First-principles data

r2SCAN+rVV10 gives trigonal Bi₂Sn₂S₅ (P3̄m1, no. 164) a heat of formation of -0.43 eV/atom.